Relaxed structures from a DFT study of these cases:
- a Si dangling bond (backed by two Si and one Ge, a centre of the Pb family) with N in place of the Si near the interface of SiO2 on Si0.5Ge0.5(001) strained to Si
- a Si dangling bond (backed by two Si and one Ge, a centre of the Pb family) near the interface of SiO2 on Si0.5Ge0.5(001) strained to Si

They can include metastable forms and reference structures, such as a clean host or a free molecule. Learned potentials proposed many of the starting structures, and made any amorphous part.

A periodic cell (Ge44H5NO69Si88, charge -2), relaxed in HSE06:
207
Lattice="10.8886 0 0 0 10.8886 0 0.5626 0.159 30.5215" pbc="T T T"
O 2.885 8.142 0.141
O 8.393 2.663 0.276
Si 4.426 4.159 0.635
Si 1.711 7.07 0.595
Si 3.949 9.307 0.644
Si 1.327 1.241 0.704
Si 7.297 1.54 0.786
Si 7.54 7.351 0.787
Si 9.175 9.114 0.759
Si 9.456 3.78 0.867
Si 2.836 5.4 1.884
Si 8.337 5.496 2.029
Ge 0.17 8.227 1.979
Ge 5.65 8.229 1.958
Si 2.806 10.859 2.008
Ge 5.738 2.804 2.064
Si 8.31 10.823 2.131
Ge 0.135 2.635 2.189
Ge 4.241 6.765 3.33
Ge 4.23 1.381 3.363
Si 1.573 4.083 3.409
Si 7.047 4.157 3.499
Ge 9.746 6.791 3.453
Si 1.522 9.541 3.461
Si 6.917 9.553 3.499
Ge 9.654 1.265 3.58
Si 2.923 2.767 4.808
Si 2.924 8.18 4.773
Si 8.344 8.198 4.816
Si 8.361 2.769 4.879
Ge 0.22 5.4 4.872
Ge 5.594 5.439 4.862
Ge 5.571 10.907 4.877
Ge 0.184 10.812 4.955
Ge 1.62 6.818 6.243
Si 4.216 9.518 6.243
Ge 1.595 1.387 6.254
Ge 7.006 1.396 6.273
Si 4.232 4.082 6.262
Si 9.713 4.069 6.281
Ge 7.021 6.83 6.252
Si 9.653 9.485 6.3
Si 8.358 5.415 7.643
Si 2.906 10.862 7.649
Ge 0.211 2.753 7.701
Ge 5.633 2.781 7.684
Si 2.922 5.428 7.674
Ge 0.202 8.176 7.669
Ge 5.638 8.228 7.674
Si 8.341 10.87 7.674
Ge 9.692 1.349 9.101
Ge 4.239 1.365 9.055
Si 1.607 4.092 9.095
Si 7.04 4.107 9.082
Ge 4.259 6.818 9.091
Ge 9.706 6.772 9.063
Si 1.587 9.533 9.061
Si 7.025 9.555 9.105
Si 2.956 2.768 10.489
Si 8.354 2.763 10.494
Ge 0.207 5.402 10.495
Ge 5.671 5.436 10.502
Si 2.914 8.222 10.486
Si 8.394 8.184 10.452
Ge 0.229 10.849 10.495
Ge 5.612 10.895 10.49
Ge 1.649 1.356 11.892
Ge 6.979 1.414 11.911
Si 4.294 4.098 11.912
Si 9.714 4.074 11.903
Ge 1.605 6.798 11.9
Ge 7.063 6.844 11.907
Si 9.737 9.482 11.867
Si 4.233 9.568 11.903
Si 8.312 10.791 13.155
Ge 11.132 2.733 13.268
Si 8.397 5.43 13.305
Si 2.999 5.461 13.306
Ge 11.102 8.151 13.34
Ge 5.662 8.27 13.268
Ge 5.605 2.787 13.419
Si 2.955 10.899 13.38
Ge 9.669 1.248 14.497
Si 1.656 4.08 14.646
Ge 4.29 6.941 14.725
Si 1.664 9.448 14.725
Si 6.981 9.644 14.689
Si 7.077 4.155 14.757
Ge 9.68 6.79 14.796
Ge 4.314 1.321 14.907
Si 10.995 10.709 15.856
Si 8.413 2.635 15.956
Ge 11.163 5.354 16.082
Ge 5.85 5.712 16.127
Si 8.25 8.249 16.078
Si 3.078 2.953 16.184
Si 2.956 8.201 16.325
Ge 5.573 10.669 16.322
O 1.105 0.872 16.61
Si 10.105 3.595 17.221
Si 7.311 1.115 17.337
Si 4.244 4.57 17.33
Si 9.463 9.746 17.334
Si 1.839 6.523 17.42
Si 0.848 2.02 17.71
O 2.344 2.649 17.68
N 3.636 8.736 17.739
Ge 6.812 7.299 17.761
O 3.043 5.522 17.918
O 8.473 10.943 17.885
O 5.01 3.913 18.61
H 9.658 4.018 18.563
O 6.868 2.015 18.658
Si 4.941 8.531 18.694
O 10.065 8.959 18.652
O 1.063 7.049 18.758
O 0.394 1.263 19.068
Si 6.344 3.38 19.326
O 7.508 4.517 19.388
O 9.511 6.45 19.438
Si 10.619 7.639 19.413
O 5.452 9.9 19.507
Si 7.924 6.09 19.6
O 4.724 7.483 19.994
Si 10.928 1.246 20.623
O 5.88 3.063 20.841
O 9.33 1.188 20.944
O 11.008 8.122 20.92
Si 5.501 10.394 21.034
O 0.657 2.59 21.247
O 7.71 6.353 21.219
O 0.675 10.772 21.242
O 4.59 0.806 21.326
O 3.27 3.029 21.491
O 7.013 10.794 21.461
Si 4.548 7.667 21.575
Si 4.718 2.365 21.698
Si 10.887 9.434 21.842
Si 8.498 0.221 21.949
O 1.564 4.967 21.94
O 3.029 7.275 21.997
O 4.917 9.199 21.974
Si 1.797 3.352 22.075
O 9.307 9.716 22.085
O 5.501 6.707 22.472
Si 6.999 6.149 22.647
Si 2.317 6.093 22.817
O 6.98 4.594 23.136
O 5.205 2.57 23.239
O 0.716 9.175 23.264
O 8.483 0.924 23.408
O 1.6 2.818 23.589
O 3.452 5.27 23.631
O 1.329 6.715 23.932
O 7.714 6.984 23.855
Si 6.196 3.532 24.072
H 2.058 3.256 24.308
Si 0.652 8.085 24.437
O 10.023 7.759 24.807
Si 8.048 1.221 24.916
O 7.189 2.589 24.935
O 5.335 4.376 25.158
Si 3.922 5.136 25.15
Si 8.572 7.233 25.194
O 7.184 10.836 25.462
O 1.381 8.658 25.746
O 9.365 1.477 25.841
O 2.763 4.223 25.836
O 4.056 6.583 25.837
O 8.717 5.832 26.014
O 7.939 8.379 26.163
O 5.433 8.855 26.236
Si 6.882 9.574 26.433
H 2.85 10.614 26.379
O 0.792 2.667 26.657
Si 4.552 7.671 26.922
Si 2.152 9.443 26.921
Si 10.159 2.216 27.038
Si 2.061 3.552 27.12
O 9.369 3.594 27.409
Si 8.993 5.177 27.465
O 3.247 8.398 27.549
O 3.162 2.62 27.844
O 5.328 4.163 27.919
O 6.928 10.177 27.944
O 5.433 6.843 28.014
O 1.093 9.947 28.039
O 1.645 4.742 28.116
O 10.292 1.128 28.243
O 10.22 5.997 28.168
O 5.417 1.465 28.279
O 7.637 5.35 28.326
Si 4.608 2.839 28.529
Si 6.054 5.459 28.591
Si 6.184 0.239 29.022
Si 11.011 10.78 29.027
Si 0.602 5.518 29.065
O 9.94 9.76 29.698
O 1.428 6.703 29.792
O 5.12 10.224 29.841
H 7.818 7.258 29.879
O 7.27 0.917 29.997
O 4.461 3.162 30.107
O 10.906 4.477 30.135
O 5.788 5.398 30.193
O 0.945 0.439 30.295
H 2.541 2.304 30.285

A periodic cell (Ge44H5NO69Si88, charge +1, net moment 1 μB), relaxed in HSE06:
207
Lattice="10.8886 0 0 0 10.8886 0 0.5626 0.159 30.5215" pbc="T T T"
O 2.862 8.14 0.149
O 8.371 2.66 0.291
Si 4.394 4.164 0.613
Si 1.681 7.071 0.581
Si 3.931 9.304 0.628
Si 1.309 1.224 0.693
Si 9.144 9.118 0.749
Si 7.272 1.536 0.777
Si 9.439 3.785 0.844
Si 7.518 7.343 0.788
Si 2.813 5.402 1.886
Si 8.317 5.488 2.033
Ge 0.141 8.226 1.976
Ge 5.629 8.221 1.958
Si 2.79 10.848 2.011
Ge 5.703 2.797 2.053
Si 8.284 10.819 2.139
Ge 0.127 2.639 2.171
Ge 4.223 6.758 3.326
Ge 4.215 1.366 3.361
Si 1.558 4.073 3.406
Ge 9.732 6.779 3.45
Si 7.024 4.139 3.487
Si 1.505 9.525 3.455
Si 6.896 9.537 3.501
Ge 9.646 1.265 3.561
Si 2.905 2.749 4.815
Si 2.905 8.162 4.787
Si 8.327 8.18 4.825
Si 8.341 2.753 4.883
Ge 0.201 5.384 4.878
Ge 5.577 5.425 4.862
Ge 5.546 10.885 4.89
Ge 0.165 10.8 4.952
Ge 1.605 6.79 6.249
Ge 1.578 1.36 6.255
Ge 6.992 1.366 6.27
Si 9.697 4.05 6.284
Si 4.223 4.063 6.258
Ge 7.008 6.801 6.255
Si 4.195 9.492 6.26
Si 9.641 9.469 6.297
Ge 0.195 2.726 7.714
Ge 5.62 2.754 7.691
Si 2.912 5.398 7.69
Si 8.343 5.39 7.667
Ge 0.188 8.154 7.679
Ge 5.625 8.19 7.694
Si 2.879 10.836 7.676
Si 8.325 10.843 7.687
Ge 4.228 1.339 9.06
Ge 9.674 1.321 9.107
Si 1.599 4.057 9.103
Si 7.031 4.064 9.093
Ge 9.7 6.747 9.073
Ge 4.254 6.772 9.113
Si 1.556 9.503 9.088
Si 7.017 9.517 9.114
Si 2.942 2.726 10.516
Si 8.349 2.729 10.526
Ge 0.202 5.372 10.512
Ge 5.659 5.372 10.538
Si 8.384 8.148 10.481
Si 2.904 8.184 10.506
Ge 11.072 10.819 10.534
Ge 5.608 10.869 10.5
Ge 1.61 1.331 11.907
Ge 6.973 1.367 11.935
Si 9.719 4.04 11.921
Ge 1.61 6.754 11.914
Ge 7.077 6.769 11.914
Si 9.704 9.443 11.923
Si 4.23 9.541 11.9
Si 4.29 4.021 11.956
Ge 5.644 8.194 13.242
Si 8.284 10.769 13.239
Ge 11.123 2.713 13.325
Si 2.985 5.396 13.33
Si 8.413 5.377 13.346
Ge 11.109 8.105 13.363
Si 2.916 10.852 13.372
Ge 5.623 2.716 13.487
Ge 9.674 1.214 14.553
Si 1.656 4.062 14.706
Ge 4.325 6.847 14.71
Si 1.662 9.419 14.748
Si 6.97 9.484 14.714
Si 7.095 4.105 14.804
Ge 9.717 6.744 14.818
Ge 4.183 1.299 14.931
Si 11.027 10.704 15.919
Si 8.418 2.589 16.029
Si 8.323 8.192 16.125
Ge 0.371 5.427 16.159
Ge 5.905 5.695 16.162
Si 3.191 8.324 16.247
Si 3.071 2.966 16.276
Ge 5.541 10.659 16.289
O 1.147 0.891 16.622
N 4.392 9.269 17.155
Si 10.149 3.616 17.283
Si 4.316 4.565 17.382
Si 9.51 9.715 17.392
Si 7.313 1.056 17.497
Si 2.011 6.649 17.509
Si 0.862 2.003 17.765
O 2.353 2.653 17.764
Ge 6.963 7.208 17.836
O 8.451 10.854 17.946
O 3.162 5.584 17.965
O 5.105 3.904 18.633
H 9.716 3.995 18.637
Si 5.218 8.688 18.577
O 10.106 8.93 18.693
O 6.897 1.971 18.774
O 1.213 7.181 18.818
O 0.367 1.191 19.065
Si 6.41 3.381 19.41
O 7.612 4.478 19.416
O 9.665 6.408 19.448
O 5.691 10.018 19.421
Si 10.714 7.653 19.49
Si 8.09 6.024 19.68
O 4.458 7.756 19.706
Si 10.955 1.255 20.648
O 5.921 3.113 20.906
O 9.362 1.222 20.976
O 11.055 8.153 20.985
Si 5.584 10.464 20.99
O 4.63 0.848 21.22
O 0.71 2.63 21.155
O 7.893 6.296 21.274
Si 4.488 7.731 21.349
O 0.713 10.799 21.285
O 3.297 3.056 21.462
O 7.053 10.848 21.506
Si 4.729 2.384 21.713
O 4.934 9.222 21.802
O 1.603 5 21.896
O 3.02 7.298 21.858
Si 10.918 9.472 21.914
Si 8.541 0.263 22.004
Si 1.82 3.387 22.04
O 5.527 6.704 22.041
O 9.333 9.747 22.1
Si 6.95 6.158 22.589
Si 2.348 6.14 22.765
O 6.853 4.626 23.112
O 5.183 2.531 23.259
O 0.722 9.222 23.343
O 8.523 0.962 23.449
O 1.593 2.836 23.535
O 3.515 5.368 23.584
O 1.364 6.76 23.874
O 7.508 7.018 23.854
Si 6.145 3.539 24.088
H 1.985 3.282 24.29
Si 0.583 8.049 24.44
O 9.929 7.658 24.601
Si 8.028 1.255 24.947
O 7.187 2.635 24.924
Si 3.884 5.168 25.132
Si 8.484 7.241 25.136
O 5.265 4.351 25.174
O 7.13 10.879 25.45
O 2.678 4.277 25.77
O 4.041 6.603 25.834
O 1.179 8.529 25.849
O 9.323 1.485 25.897
O 8.642 5.862 25.992
O 7.945 8.436 26.101
O 5.419 8.864 26.237
H 2.687 10.535 26.212
Si 6.86 9.601 26.413
O 0.755 2.695 26.648
Si 4.52 7.694 26.923
Si 2.049 9.405 26.895
Si 10.13 2.25 27.065
Si 2.027 3.589 27.081
O 9.335 3.632 27.412
Si 8.952 5.215 27.444
O 3.201 8.422 27.521
O 3.153 2.667 27.783
O 5.328 4.181 27.922
O 6.913 10.195 27.93
O 5.382 6.868 28.034
O 1.623 4.766 28.099
O 10.193 6.03 28.138
O 1.07 9.978 28.054
O 10.283 1.178 28.287
O 5.383 1.477 28.29
O 7.614 5.405 28.33
Si 4.582 2.862 28.504
Si 6.029 5.488 28.591
Si 6.161 0.247 29.008
Si 0.567 5.538 29.034
Si 10.978 10.797 29.037
O 9.898 9.77 29.699
O 1.394 6.711 29.791
O 5.108 10.22 29.839
H 7.796 7.242 29.884
O 7.245 0.913 30
O 4.404 3.186 30.088
O 10.865 4.499 30.112
H 2.527 2.254 30.248
O 5.768 5.409 30.201
O 0.896 0.408 30.344
